Relaxed structures from a DFT study of interstitial N at the (114)[1-10] symmetric tilt grain boundary in C11b WSi2

They can include metastable forms and reference structures, such as a clean host or a free molecule. Learned potentials proposed many of the starting structures, and made any amorphous part.

A slab (NSi96W48), relaxed in r2SCAN with the first 24 atoms held:
145
Lattice="6.8128 -5.9878 0 6.8128 5.9878 0 0 0 37.21" pbc="T T F"
Si 1.984 0.124 16.901
Si 6.526 0.124 16.901
Si 11.068 0.124 16.901
Si 6.538 -2.527 17.208
Si 4.267 3.461 17.208
Si 8.809 3.461 17.208
W 6.48 -5.102 17.763
W 4.209 0.886 17.763
W 8.751 0.886 17.763
Si 4.564 -1.54 18.155
Si 9.106 -1.54 18.155
Si 6.835 4.448 18.155
Si 7.688 -3.392 19.041
Si 5.416 2.596 19.041
Si 9.958 2.596 19.041
W 2.389 -0.975 19.374
W 6.931 -0.975 19.374
W 11.473 -0.975 19.374
Si 2.749 1.519 19.88
Si 7.291 1.519 19.88
Si 11.833 1.519 19.88
Si 4.812 -1.76 20.519
Si 9.355 -1.76 20.519
Si 7.083 4.228 20.519
Si 8.873 0.017 6.477
Si 4.202 0.506 6.509
Si 8.96 -2.516 6.915
N 6.537 -5.297 7.303
W 6.527 0.868 7.475
W 11.235 0.769 7.566
W 1.885 0.899 7.55
Si 2.074 -1.73 7.897
Si 11.026 -1.687 7.938
Si 6.543 -1.502 7.862
Si 8.859 1.843 8.137
Si 6.565 -3.741 8.187
Si 4.26 1.856 8.399
W 6.564 5.248 8.848
W 4.244 -0.731 8.925
W 8.825 -0.8 8.972
Si 6.602 2.698 9.244
Si 4.249 -3.31 9.294
Si 8.798 -3.335 9.395
Si 2.011 0.083 9.89
Si 6.543 0.109 9.866
Si 11.075 0.083 9.906
W 6.533 -2.481 10.404
W 4.286 3.513 10.395
W 8.805 3.529 10.389
Si 6.541 -5.041 10.848
Si 8.808 0.979 10.83
Si 4.278 0.943 10.857
Si 4.265 -1.629 11.343
Si 8.815 -1.633 11.386
Si 6.546 4.348 11.358
W 8.814 -4.19 11.874
W 6.541 1.8 11.863
W 11.09 1.796 11.858
Si 2.001 -0.769 12.356
Si 6.537 -0.76 12.361
Si 11.087 -0.763 12.367
Si 6.545 -3.342 12.844
Si 8.814 2.643 12.837
Si 4.273 2.638 12.853
W 4.266 0.08 13.334
W 8.816 0.083 13.333
W 13.356 0.08 13.329
Si 4.269 -2.49 13.856
Si 8.81 -2.492 13.867
Si 6.543 3.495 13.858
Si 2.002 0.922 14.338
Si 6.542 0.929 14.326
Si 11.086 0.927 14.331
W 1.998 -1.627 14.836
W 6.54 -1.627 14.834
W 11.083 -1.626 14.837
Si 6.549 -4.223 15.323
Si 4.278 1.764 15.326
Si 8.82 1.766 15.323
Si 4.258 -0.766 15.775
Si 8.8 -0.763 15.774
Si 6.529 5.222 15.776
W 4.296 -3.344 16.295
W 8.837 -3.345 16.3
W 6.566 2.643 16.296
W 7.211 -5.22 20.922
W 4.94 0.768 20.923
W 9.482 0.768 20.923
Si 7.104 -2.66 21.407
Si 4.833 3.327 21.407
Si 9.375 3.327 21.407
Si 2.624 -0.077 21.88
Si 7.167 -0.077 21.88
Si 11.708 -0.077 21.88
W 4.872 -3.505 22.367
W 9.413 -3.505 22.367
W 7.143 2.483 22.367
Si 4.889 -0.915 22.922
Si 9.431 -0.915 22.922
Si 7.16 5.073 22.922
Si 7.147 -4.354 23.365
Si 4.877 1.633 23.365
Si 9.418 1.633 23.365
W 2.62 -1.788 23.859
W 7.162 -1.788 23.859
W 4.891 4.2 23.859
Si 2.612 0.771 24.374
Si 7.154 0.771 24.374
Si 11.696 0.771 24.374
Si 4.887 -2.641 24.848
Si 9.429 -2.641 24.848
Si 7.158 3.347 24.848
W 0.344 -0.067 25.353
W 4.886 -0.067 25.353
W 9.428 -0.067 25.353
Si 7.157 -3.502 25.863
Si 4.886 2.486 25.863
Si 9.428 2.486 25.863
Si 2.615 -0.918 26.383
Si 7.157 -0.918 26.383
Si 11.699 -0.918 26.383
W 2.617 1.642 26.795
W 7.159 1.642 26.795
W 11.701 1.642 26.795
Si 4.887 -1.793 27.327
Si 9.429 -1.793 27.328
Si 7.158 4.195 27.327
Si 7.157 -5.173 27.926
Si 4.886 0.815 27.926
Si 9.428 0.815 27.926
W 7.157 -2.631 28.288
W 4.886 3.357 28.288
W 9.428 3.357 28.288
Si 2.617 0.111 28.947
Si 7.159 0.111 28.947
Si 11.701 0.111 28.947
Si 4.886 -3.529 29.289
Si 9.428 -3.529 29.289
Si 7.157 2.459 29.289
W 4.89 -1.058 29.692
W 9.432 -1.058 29.692
W 7.161 4.93 29.692
Si 2.62 -1.387 30.715
Si 7.162 -1.387 30.715
Si 11.704 -1.387 30.715
